According to HISS, a ruthenium interstitial defect in 4H-SiC (net spin 0 μB at charge 0 and 1 μB at charge -1) (remark: one charge is never the lowest (negative U)) has a mass-weighted atomic displacement between the relaxed 0 and -1 charge states of 3.40 amu^½ Å and a maximum ionic displacement between the 0 and -1 charge states of 0.39 angstrom.
According to DD-r2SCAN, S on O's site next to a vacancy of O in monoclinic HfO2 [P21/c] (on the O site with 3 Hf neighbours at a mean 2.08 Å and the O site with 3 Hf neighbours at a mean 2.08 Å, net spin 0 μB at charge +2 and 1 μB at charge +1, in a metastable form at charge +1) (remark: it has rearranged away from the named sites) has a mass-weighted atomic displacement between the relaxed +2 and +1 charge states of 4.20 amu^½ Å and a maximum ionic displacement between the +2 and +1 charge states of 0.30 angstrom.